Q: What does r²SCAN give for Be2CrF6 (P-1)?
A: The density is 2.57 g/cm³, the energy above competing phases is 40 meV/atom and the cohesive energy is 5.03 eV/atom.

Task: estimate the HSE result for SrCm2HfO6 (P2_1/c).
Answer: calculated band gap 5.13 eV